DFT results

formula & case & theory & remark & lower bound on the transition state's imaginary frequency [cm-1] \\
\hline
α-cristobalite SiO$_{2}$(101) with a surface F concentration of 4.9 × 10¹⁴ atoms/cm² & etch step (*O)SiF3 + CHF3(g) → *OCHF2 + SiF4(g) (CHF3 breaking the last Si-O back bond; once the site has reacted with 2 HF), periodic slab with a lateral area of 1.63 nm² & r²SCAN+rVV10 & so low a frequency is only rough & 102 \\